formula	space group	system	measured	theory	remark	result
MgHgCdS3	P3m1	-	-	PET-OMAD-S+D3(BJ) (machine-learned potential)	-	elastic tensor component C44 12.67 GPa; ν_VRH 0.394; longitudinal acoustic velocity (polycrystalline average) 4.007 km/s; transverse elastic wave velocity in the polycrystal 1.677 km/s; Debye temperature from elastic constants 197.3 K
Sr2GaP2O8F2	P2_1/c, No. 14	(001) plane strained biaxially by +1.5%	-	r2SCAN+D3(BJ)-ATM	-	E_strain 2.723 meV atom⁻¹; average in-plane stress (σxx + σyy)/2 (tensile > 0) 2.233 GPa
AgCuAu3Sn3	P3m1, No. 156	(10-10) in-plane biaxial strain of +3%, no out-of-plane cell relaxation	-	PBEsol	-	density of states within about 0.2 eV of the Fermi energy 0.389 states/eV per atom; average in-plane stress (σxx + σyy)/2 (tensile > 0) 5.241 GPa
Tl2CuCl2Br2	I4/mmm, No. 139	-	-	MACE-MPA-0 (machine-learned potential)	without LO-TO splitting	highest-frequency Γ mode without LO–TO splitting 190 cm⁻¹
Mo5Ni2	C2/m, No. 12	-	-	PBEsol	-	calculated energy band gap 0.00 eV
cubic tripotassium hexafluoroaluminate	-	(001) in-plane biaxial strain of +2%, no out-of-plane cell relaxation	-	HSE06	-	calculated energy band gap 8.31 eV
RePt3	P6_3/mmc, No. 194	-	-	HSE06	doubtful	density of states within about 0.2 eV of the Fermi energy 0.559 states/eV per atom
TaSn3SSe7	P3m1	-	-	SCAN+rVV10	-	formation energy from the elements -0.45 eV per atom
La3Fe2N6	I4/mmm, No. 139	fixed La3V2N6 cell	-	PBEsol	-	magnetic moment per atom 0.46 μB per atom
Cs2YbBrCl3	Cmcm, No. 63	-	-	PBEsol	-	transverse elastic wave velocity in the polycrystal 1.498 km/s; Debye temperature from elastic constants 152.8 K
NbMoCu2Al4	C222, No. 21	-	-	HSE06	-	calculated energy band gap 0.00 eV
Ta2TiVC3	Cm	-	-	mTASK	-	density of states within about 0.2 eV of the Fermi energy 0.393 states/eV per atom
ordered Hf2CTe0.5Se0.5	P-6m2, No. 187	-	-	SevenNet-l3i5 (machine-learned potential)	-	formation energy from the elements -1.02 eV per atom
ordered GeCdS0.5Te1.5	P4/mmm, No. 123	-	-	r²SCAN	-	density of states within about 0.2 eV of the Fermi energy 0.159 states/eV per atom
Ba3Mg2Cu2Sb4	P-3m1, No. 164	-	-	r²SCAN	-	calculated energy band gap 0.40 eV
Fe7Ni	Pmmm, No. 47	(001) plane strained biaxially by -0.75%	-	optPBE-vdW	-	density of states within about 0.2 eV of the Fermi energy 1.077 states/eV per atom; near-EF spin polarization -23.16 %; maximum spin magnetic moment on a single atom 2.626 μ_B
Ba2Ag2ZrSe4S	Cm, No. 8	-	-	evGW@r2SCAN	-	calculated energy band gap 1.23 eV
Ge2CuS3	P-3m1, No. 164	-	-	LAK	-	formation energy from the elements -0.12 eV per atom
ordered CdGe0.5Si0.5P2	I-4, No. 82	-	-	r²SCAN	-	calculated direct band gap 1.700 eV
M-carbon (C)	-	-	C (phase not stated): density = 3.52 g/cm³ (denser of two forms listed)	r²SCAN	-	ρ 3.374 g cm⁻³; average nearest-neighbor distance ⟨dNN⟩ 1.520 angstrom; lattice parameter a 9.163 angstrom; lattice parameter b 2.516 angstrom; lattice parameter c 4.134 angstrom; lattice angle β of the conventional cell 97.02 deg
ordered Ga0.8Al0.2P0.6As0.4	Imm2, No. 44	-	-	PET-OMAD-S (machine-learned potential)	-	cell volume per atom 21.2 Å3/atom
Nb2WCo4Ag	Pmmm, No. 47	-3% strain applied along the [100] axis	-	r²SCAN	-	cell volume per atom 13.3 Å3/atom
Zn2TlAlCl4	Cm	-	-	optB86b-vdW	-	calculated energy band gap 0.00 eV
Cd5Mg3S7Te	Cm	-	-	r²SCAN	-	formation energy from the elements -1.06 eV per atom